Relaxed structures from a DFT study of SiH2Cl adsorbed on Ni/Si-terminated NiSi(111) precovered with 6.9 Cl per nm²

They can include metastable forms and reference structures, such as a clean host or a free molecule. Learned potentials proposed many of the starting structures, and made any amorphous part.

A slab (Cl9H2Ni42Si49), relaxed in rev-vdW-DF2 with the first 51 atoms held:
102
Lattice="12.2077 0 0 -3.6401 9.4845 0 0 0 25" pbc="T T F"
Si 10.925 0.632 6
Si 5.643 3.794 6
Si 0.36 6.955 6
Ni 10.224 2.833 6.214
Ni 4.942 5.995 6.214
Ni -0.341 9.156 6.214
Si 5.426 0.475 6.349
Si 0.144 3.637 6.349
Si 7.069 6.798 6.349
Si 1.746 1.488 6.425
Si 8.671 4.65 6.425
Si 3.389 7.811 6.425
Ni 3.874 2.291 6.56
Ni -1.409 5.453 6.56
Ni 5.516 8.614 6.56
Si 8.455 1.331 6.774
Si 3.172 4.492 6.774
Si -2.11 7.654 6.774
Ni 6.365 2.25 7.511
Ni 1.083 5.412 7.511
Ni 8.008 8.573 7.511
Ni -0.119 1.743 7.78
Ni 6.806 4.905 7.78
Ni 1.523 8.066 7.78
Si 9.998 2.662 8.517
Si 4.716 5.824 8.517
Si -0.567 8.985 8.517
Ni 2.372 1.702 8.731
Ni 9.297 4.863 8.731
Ni 4.015 8.025 8.731
Si 6.102 0.357 8.942
Si 4.499 2.505 8.866
Si 0.82 3.518 8.942
Si -0.783 5.667 8.866
Si 7.745 6.68 8.942
Si 6.142 8.828 8.866
Ni 8.229 1.16 9.077
Ni 2.947 4.321 9.077
Ni -2.336 7.483 9.077
Si 0.603 0.2 9.291
Si 7.528 3.361 9.291
Si 2.246 6.522 9.291
Ni 10.721 1.119 10.028
Ni 5.438 4.28 10.028
Ni 0.156 7.441 10.028
Ni 4.236 0.612 10.296
Ni -1.046 3.773 10.296
Ni 5.879 6.934 10.296
Si 2.147 1.531 11.033
Si 9.072 4.692 11.033
Si 3.789 7.854 11.033
Ni 1.439 3.756 11.199
Ni 8.375 6.932 11.205
Ni 6.7 0.583 11.274
Si 8.843 1.39 11.415
Si 5.149 2.4 11.398
Si 3.571 4.54 11.4
Si -0.121 5.56 11.418
Si -1.703 7.727 11.409
Si 6.793 8.727 11.403
Ni 0.386 0.053 11.567
Ni 7.313 3.215 11.586
Ni 2.037 6.354 11.561
Si 6.632 5.413 11.749
Si -0.313 2.255 11.77
Si 1.285 8.551 11.834
Ni 4.449 6.261 12.716
Ni 3.275 2.648 12.831
Ni 9.696 3.112 12.765
Ni -1.985 5.789 12.826
Ni -0.889 9.451 12.778
Ni 4.928 8.947 12.86
Si 1.289 3.558 13.547
Si 8.235 6.68 13.54
Si 6.542 0.298 13.626
Ni 5.741 2.472 13.565
Ni 0.479 5.735 13.599
Ni 7.383 8.846 13.565
Ni -0.507 1.921 13.915
Ni 6.48 5.025 13.891
Si 2.58 6.526 13.914
Si 0.867 0.066 13.995
Si 7.809 3.103 14.016
Si 4.304 4.269 14.091
Ni 1.048 8.293 14.061
Si 9.53 1.11 14.168
Si 5.876 7.281 14.242
Si -1.121 7.434 14.154
Si 4.121 1.07 14.318
Si -1.07 4.175 14.267
H 0.761 8.29 15.644
Cl 0.582 1.138 15.891
Cl 7.579 4.216 15.889
Si 1.942 7.268 16.03
Cl 3.82 4.453 16.14
Cl 9.182 1.15 16.243
Cl -1.754 7.471 16.187
Cl -1.212 4.205 16.339
Cl 5.819 7.271 16.309
Cl 3.864 1.246 16.373
H 1.195 6.23 16.783
Cl 2.94 8.459 17.378

A slab (Cl9H2Ni42Si49), relaxed in rev-vdW-DF2 with the first 51 atoms held:
102
Lattice="12.2077 0 0 -3.6401 9.4845 0 0 0 25" pbc="T T F"
Si 10.925 0.632 6
Si 5.643 3.794 6
Si 0.36 6.955 6
Ni 10.224 2.833 6.214
Ni 4.942 5.995 6.214
Ni -0.341 9.156 6.214
Si 5.426 0.475 6.349
Si 0.144 3.637 6.349
Si 7.069 6.798 6.349
Si 1.746 1.488 6.425
Si 8.671 4.65 6.425
Si 3.389 7.811 6.425
Ni 3.874 2.291 6.56
Ni -1.409 5.453 6.56
Ni 5.516 8.614 6.56
Si 8.455 1.331 6.774
Si 3.172 4.492 6.774
Si -2.11 7.654 6.774
Ni 6.365 2.25 7.511
Ni 1.083 5.412 7.511
Ni 8.008 8.573 7.511
Ni -0.119 1.743 7.78
Ni 6.806 4.905 7.78
Ni 1.523 8.066 7.78
Si 9.998 2.662 8.517
Si 4.716 5.824 8.517
Si -0.567 8.985 8.517
Ni 2.372 1.702 8.731
Ni 9.297 4.863 8.731
Ni 4.015 8.025 8.731
Si 6.102 0.357 8.942
Si 4.499 2.505 8.866
Si 0.82 3.518 8.942
Si -0.783 5.667 8.866
Si 7.745 6.68 8.942
Si 6.142 8.828 8.866
Ni 8.229 1.16 9.077
Ni 2.947 4.321 9.077
Ni -2.336 7.483 9.077
Si 0.603 0.2 9.291
Si 7.528 3.361 9.291
Si 2.246 6.522 9.291
Ni 10.721 1.119 10.028
Ni 5.438 4.28 10.028
Ni 0.156 7.441 10.028
Ni 4.236 0.612 10.296
Ni -1.046 3.773 10.296
Ni 5.879 6.934 10.296
Si 2.147 1.531 11.033
Si 9.072 4.692 11.033
Si 3.789 7.854 11.033
Ni 6.723 0.587 11.189
Ni 1.455 3.771 11.199
Ni 8.337 6.901 11.294
Si 8.857 1.361 11.422
Si 5.156 2.391 11.436
Si 3.593 4.559 11.432
Si -0.135 5.564 11.404
Si -1.725 7.708 11.416
Si 6.796 8.716 11.406
Ni 7.311 3.151 11.521
Ni 0.387 0.051 11.593
Ni 2.032 6.362 11.553
Si -0.287 2.254 11.746
Si 6.563 5.373 11.847
Si 1.333 8.569 11.762
Ni 9.746 3.107 12.709
Ni 3.306 2.641 12.839
Ni 4.417 6.279 12.799
Ni 4.923 8.942 12.834
Ni -0.878 9.437 12.767
Ni -1.99 5.791 12.866
Si 6.56 0.361 13.534
Si 1.292 3.496 13.526
Ni 5.793 2.566 13.616
Ni 0.473 5.68 13.565
Ni 7.377 8.771 13.579
Si 8.18 6.58 13.673
Si 7.842 3.533 13.775
Ni -0.458 1.859 13.889
Ni 1.121 8.254 13.904
Si 9.579 1.115 14.049
Si 2.52 6.446 13.982
Si -2.766 9.419 14.02
Si 4.233 4.281 14.195
Ni 6.356 5.114 14.154
Si -1.032 7.43 14.176
Si 4.213 1.023 14.269
Si -1.048 4.128 14.259
Si 5.781 7.355 14.388
Cl 0.641 1.062 15.887
Cl 2.223 7.492 15.889
Cl 8.88 1.53 16
Cl 3.259 4.277 16.094
Cl 4.104 1.086 16.341
Cl -1.15 4.134 16.32
Cl -1.298 7.522 16.255
Si 6.571 4.733 16.439
Cl 5.458 7.841 16.377
H 6.811 3.296 16.766
Cl 8.228 5.772 17.165
H 5.44 5.214 17.266

A slab (Cl9H2Ni42Si49), relaxed in rev-vdW-DF2 with the first 51 atoms held:
102
Lattice="12.2077 0 0 -3.6401 9.4845 0 0 0 25" pbc="T T F"
Si 10.925 0.632 6
Si 5.643 3.794 6
Si 0.36 6.955 6
Ni 10.224 2.833 6.214
Ni 4.942 5.995 6.214
Ni -0.341 9.156 6.214
Si 5.426 0.475 6.349
Si 0.144 3.637 6.349
Si 7.069 6.798 6.349
Si 1.746 1.488 6.425
Si 8.671 4.65 6.425
Si 3.389 7.811 6.425
Ni 3.874 2.291 6.56
Ni -1.409 5.453 6.56
Ni 5.516 8.614 6.56
Si 8.455 1.331 6.774
Si 3.172 4.492 6.774
Si -2.11 7.654 6.774
Ni 6.365 2.25 7.511
Ni 1.083 5.412 7.511
Ni 8.008 8.573 7.511
Ni -0.119 1.743 7.78
Ni 6.806 4.905 7.78
Ni 1.523 8.066 7.78
Si 9.998 2.662 8.517
Si 4.716 5.824 8.517
Si -0.567 8.985 8.517
Ni 2.372 1.702 8.731
Ni 9.297 4.863 8.731
Ni 4.015 8.025 8.731
Si 6.102 0.357 8.942
Si 4.499 2.505 8.866
Si 0.82 3.518 8.942
Si -0.783 5.667 8.866
Si 7.745 6.68 8.942
Si 6.142 8.828 8.866
Ni 8.229 1.16 9.077
Ni 2.947 4.321 9.077
Ni -2.336 7.483 9.077
Si 0.603 0.2 9.291
Si 7.528 3.361 9.291
Si 2.246 6.522 9.291
Ni 10.721 1.119 10.028
Ni 5.438 4.28 10.028
Ni 0.156 7.441 10.028
Ni 4.236 0.612 10.296
Ni -1.046 3.773 10.296
Ni 5.879 6.934 10.296
Si 2.147 1.531 11.033
Si 9.072 4.692 11.033
Si 3.789 7.854 11.033
Ni 6.717 0.597 11.239
Ni 1.439 3.761 11.224
Ni 8.36 6.929 11.215
Si 8.846 1.392 11.407
Si 5.148 2.401 11.41
Si 3.568 4.554 11.406
Si -0.132 5.566 11.399
Si -1.716 7.716 11.406
Si 6.783 8.727 11.409
Ni 0.382 0.056 11.574
Ni 7.309 3.224 11.597
Ni 2.026 6.383 11.578
Si -0.325 2.248 11.766
Si 6.601 5.412 11.765
Si 1.306 8.573 11.795
Ni 9.705 3.11 12.74
Ni -0.86 9.433 12.75
Ni 3.282 2.626 12.843
Ni -1.996 5.787 12.829
Ni 4.42 6.268 12.756
Ni 4.92 8.957 12.859
Si 6.548 0.349 13.591
Ni 5.718 2.501 13.579
Si 1.3 3.525 13.565
Ni 0.445 5.68 13.57
Si 8.226 6.689 13.553
Ni 7.373 8.839 13.575
Ni -0.47 1.877 13.908
Ni 6.469 5.027 13.909
Si 7.811 3.05 14.008
Si 2.528 6.279 13.991
Ni 1.148 8.197 13.956
Si -2.751 9.454 13.983
Si 4.258 4.271 14.144
Si 9.526 1.114 14.177
Si -1.058 7.421 14.153
Si 4.146 0.992 14.343
Si -1.08 4.132 14.255
Si 5.846 7.289 14.264
Cl 7.645 4.261 15.834
Cl 0.744 1.052 15.891
Cl 2.288 7.355 15.898
Cl 3.898 4.29 16.227
Cl -1.586 7.392 16.201
Cl 9.299 1.139 16.265
Cl -1.166 4.132 16.328
Cl 5.696 7.297 16.331
Si 4.116 0.933 16.747
H 0.269 9.031 17.229
Cl 6.043 1.443 17.323
H 3.159 1.859 17.398
